First-principles data

In(NH$_{3}$)$_{3}$Cl$_{3}$ in P-1, no. 2
functional: HSE
calculated least direct gap: 5.51 eV
calculated band gap with spin-orbit coupling: 5.49 eV